DFT results

Calculations on substitutional Fe on the Al site at a pure-screw threading dislocation (b = c) in hexagonal AlN (P6<sub>3</sub>mc) (Burgers vector [0001], line along [0001], lowest core structure found, one defect per 10.0 Å of line) with r2SCAN yield a d<sub>min</sub>(Fe–X) in bulk, X = any neighboring atom, charge state 0 of 1.96 Å, a Löwdin atomic charge on Fe in the bulk (q = 0) of 1.58 e, a Hirshfeld magnetic moment of Fe in the bulk in charge state 0 of 3.89 Bohr magnetons and a relaxation volume in the bulk, charge state 0 of 2.6 Å3.
With PBEsol, we obtain for iron replacing copper at the 60-degree (1/2)⟨110⟩ dislocation in cubic Cu (Fm-3m) (Burgers vector 1/2⟨110⟩, line along ⟨110⟩, glide plane (111), one defect per 7.6 Å of line) a d<sub>NN</sub>(Fe) in the bulk of 2.52 Å, a Löwdin charge of Fe in the bulk of 0.11 e and a Hirshfeld-projected atomic moment of iron at a bulk site, away from the dislocation of 2.50 Bohr magnetons.